LDA predicts that the (001) surface plane of tetragonal MgZnO2 (space group I4_1/amd) (slab thickness = 8.6 Å) has an ionization potential (IP) of 4.98 eV.

HSEsol gives the (11-20) surface of Pb5S3SeTe (space group R3m) (6.4 Å film) an ionization potential (IP) of 4.82 eV.

WC gives the (100) surface plane of tetragonal Hg5S4Se (space group I-4m2) (slab thickness = 8.4 Å) an ionization potential (IP) of 5.53 eV.

HSE06@PBE predicts that a (10-10) film of InN (about 12 Å thick, with Al for the outermost In) has an ionization potential (IP) of 5.90 eV.

PBEsol predicts that the (11-20) surface plane of trigonal Al3AsSb2 (space group P3m1) (slab thickness = 10.6 Å) has an ionization potential (IP) of 4.97 eV.

PBEsol predicts that the (110) surface plane of tetragonal GaAlN2 (space group P4/mmm) (slab thickness = 10.3 Å) has an ionization potential (IP) of 4.39 eV.

PBE predicts that the (11-20) surface of InAlAsP (space group P3m1) (8.2 Å film) has an ionization potential (IP) of 5.45 eV.

HSE06@PBE gives the (001) surface of ZnWO4 (space group P2/c) (7.5 Å film) an ionization potential (IP) of 8.82 eV.

PBEsol predicts that an atomically thin sheet of Mg2ZnCl6 has an ionization potential (IP) of 7.87 eV.

Experimentally, InSb (F-43m) has an ionisation energy of 4.77 eV (photothreshold). revTPSS predicts that the (11-20) surface plane of wurtzite indium antimonide (slab thickness = 6.9 Å) has an ionization potential (IP) of 4.96 eV.

PBEsol gives the (010) surface plane of orthorhombic CsNC (space group Amm2) (slab thickness = 17.2 Å) an ionization potential (IP) of 5.70 eV.

LDA predicts that the (110) surface of diamond cubic Si (space group Fd-3m) (15.4 Å film, hydrogen-capped) has an ionization potential (IP) of 4.76 eV.

PBE predicts that the (110) surface plane of tetragonal SnIrO4 (space group I4_1md) (slab thickness = 9.3 Å) has an ionization potential (IP) of 6.32 eV.

PBE predicts that the (11-20) surface plane of rhombohedral SnSiGe2 (space group R3m) (4.1 Å film with H-terminated surfaces) has an ionization potential (IP) of 5.04 eV.

PBE+D3(BJ) predicts that an atomically thin sheet of monoclinic WMoS2Se2 (space group Cm) (1 monolayer) has an ionization potential (IP) of 5.41 eV.

LDA predicts that an atomically thin sheet of 3R-MoSSe (1 monolayer) (remark: doubtful) has an ionization potential (IP) of 5.36 eV.

revTPSS gives an atomically thin sheet of BiSc3Se2Te3S (remark: doubtful) an ionization potential (IP) of 5.91 eV.

PBEsol predicts that the (11-20) surface of InGaAsSb (space group P3m1) (6.4 Å film) has an ionization potential (IP) of 4.92 eV.

vdW-DF-cx predicts that the (10-10) surface of InGaS3 (space group R32) (3.7 Å film) has an ionization potential (IP) of 6.14 eV.

revTPSS gives an atomically thin sheet of rhombohedral MnBi2Te4 (space group R-3m) (2 layers thick) an ionization potential (IP) of 4.65 eV.

PBE gives a (10-10)-oriented film of lithium chloride (ca. 14 Å thick, outermost chlorine exchanged for bromine) an ionization potential (IP) of 6.82 eV.

HSE03 gives cadmium incorporated on the gallium sublattice (site 1 of 4) in a sheet of In2Ga4SeS5 (1 of 12 replaced) (remark: doubtful) an ionization potential (IP) of 6.41 eV.

HSE03 gives a sheet of Sb2Se2Te an ionization potential (IP) of 5.75 eV.

HSE06@PBE gives an atomically thin sheet of monoclinic WMoSeTe3 (space group C2/m) (2 layers thick) an ionization potential (IP) of 4.68 eV.